DFT results

At the DFT (r2SCAN) level, NiAsP in P2_1/c, monoclinic shows a unscreened plasma energy of free electrons of 3.06 eV, a least unscreened plasma energy over polarisations of 2.82 eV, a lowest plasmon of 21.29 eV, a sunlight absorbed by an opaque piece of 45 %, a daylight through a 10 nm film of 14 % and a width of hyperbolic range of 0.00 eV.
At the DFT (r2SCAN) level, VFe6Al in P4/mmm shows a unscreened plasma energy of free electrons of 4.37 eV, a least unscreened plasma energy over polarisations of 3.49 eV, a lowest plasmon of 16.51 eV, a sunlight absorbed by an opaque piece of 39 %, a daylight through a 10 nm film of 19 % and a width of hyperbolic range of 0.00 eV.
At the DFT (r2SCAN) level, CaYPtGa in Amm2 shows a unscreened plasma energy of free electrons of 3.36 eV, a least unscreened plasma energy over polarisations of 2.98 eV, a lowest plasmon of 12.77 eV, a plasmonic quality −ε1/ε2 at 633 nm of 0.73, a sunlight absorbed by an opaque piece of 39 % and a daylight through a 10 nm film of 37 %.
According to DFT (r2SCAN), TaNb5Mo4 in P4/mmm has a unscreened plasma energy of free electrons of 7.21 eV, a least unscreened plasma energy over polarisations of 6.27 eV, a lowest plasmon of 11.39 eV, a plasmonic quality −ε1/ε2 at 633 nm of 0.18, a sunlight absorbed by an opaque piece of 32 % and a daylight through a 10 nm film of 19 %.
According to r2SCAN+rVV10, Ac2Ni2Br in R-3m has a unscreened plasma energy of free electrons of 2.47 eV, a least unscreened plasma energy over polarisations of 1.39 eV, a lowest plasmon of 11.33 eV, a plasmonic quality −ε1/ε2 at 633 nm of 0.01, a sunlight absorbed by an opaque piece of 52 % and a daylight through a 10 nm film of 42 %.
According to DFT (r2SCAN), Zr2RhGe2 in P4/mbm, tetragonal has a unscreened plasma energy of free electrons of 2.01 eV, a least unscreened plasma energy over polarisations of 1.29 eV, a lowest plasmon of 16.32 eV, a sunlight absorbed by an opaque piece of 49 %, a daylight through a 10 nm film of 21 % and a width of hyperbolic range of 0.04 eV.
At the DFT (r2SCAN) level, Ca2RhAl3 in R-3m shows a unscreened plasma energy of free electrons of 4.49 eV, a lowest plasmon of 13.66 eV, a plasmonic quality −ε1/ε2 at 633 nm of 0.43, a sunlight absorbed by an opaque piece of 36 %, a daylight through a 10 nm film of 32 % and a width of hyperbolic range of 0.00 eV.
At the DFT (r2SCAN) level, Ta2VIr in P42/mmc shows a unscreened plasma energy of free electrons of 3.68 eV, a least unscreened plasma energy over polarisations of 3.63 eV, a lowest plasmon of 23.49 eV, a sunlight absorbed by an opaque piece of 36 %, a daylight through a 10 nm film of 10 % and a width of hyperbolic range of 0.00 eV.
At the DFT (r2SCAN) level, Ca2PtSn in P21/m shows a unscreened plasma energy of free electrons of 2.38 eV, a least unscreened plasma energy over polarisations of 1.06 eV, a lowest plasmon of 10.93 eV, a plasmonic quality −ε1/ε2 at 633 nm of 0.23, a sunlight absorbed by an opaque piece of 50 % and a daylight through a 10 nm film of 46 %.
At the DFT (r2SCAN) level, Ca3Zn4In2 in C2/m, monoclinic shows a unscreened plasma energy of free electrons of 4.49 eV, a least unscreened plasma energy over polarisations of 3.70 eV, a lowest plasmon of 11.82 eV, a plasmonic quality −ε1/ε2 at 633 nm of 0.85, a sunlight absorbed by an opaque piece of 34 % and a daylight through a 10 nm film of 35 %.
According to DFT (r2SCAN), SrCu2Ga3 in P6/mmm has a unscreened plasma energy of free electrons of 6.13 eV, a lowest plasmon of 13.35 eV, a plasmonic quality −ε1/ε2 at 633 nm of 0.80, a sunlight absorbed by an opaque piece of 33 %, a daylight through a 10 nm film of 28 % and a width of hyperbolic range of 0.00 eV.
At the DFT (r2SCAN) level, SrCu5As3 in Cmcm, orthorhombic shows a unscreened plasma energy of free electrons of 3.47 eV, a least unscreened plasma energy over polarisations of 2.25 eV, a lowest plasmon of 15.45 eV, a sunlight absorbed by an opaque piece of 52 %, a daylight through a 10 nm film of 36 % and a width of hyperbolic range of 0.00 eV.
According to DFT (r2SCAN), ordered Ta0.8125Nb0.1875 in Amm2, orthorhombic has a unscreened plasma energy of free electrons of 8.08 eV, a least unscreened plasma energy over polarisations of 8.03 eV, a lowest plasmon of 21.64 eV, a plasmonic quality −ε1/ε2 at 633 nm of 0.54, a sunlight absorbed by an opaque piece of 32 % and a daylight through a 10 nm film of 42 %.
According to DFT (r2SCAN), Ca3Cu8Ga in R3m has a unscreened plasma energy of free electrons of 3.53 eV, a least unscreened plasma energy over polarisations of 3.26 eV, a lowest plasmon of 10.23 eV, a plasmonic quality −ε1/ε2 at 633 nm of 0.65, a sunlight absorbed by an opaque piece of 32 % and a daylight through a 10 nm film of 32 %.
At the DFT (r2SCAN) level, Ti6NiAl2 in P-62m, hexagonal shows a unscreened plasma energy of free electrons of 3.42 eV, a least unscreened plasma energy over polarisations of 1.56 eV, a lowest plasmon of 5.36 eV, a sunlight absorbed by an opaque piece of 43 %, a daylight through a 10 nm film of 24 % and a width of hyperbolic range of 0.00 eV.
At the DFT (r2SCAN) level, La2Rh3CuGa4 in P-4m2 shows a unscreened plasma energy of free electrons of 4.31 eV, a least unscreened plasma energy over polarisations of 2.93 eV, a lowest plasmon of 13.19 eV, a plasmonic quality −ε1/ε2 at 633 nm of 0.16, a sunlight absorbed by an opaque piece of 37 % and a daylight through a 10 nm film of 25 %.